Calculated properties

Task: estimate the PBEsol result for Fe5Pt3Ni4 [Pm].
Answer: formation energy -0.12 eV/atom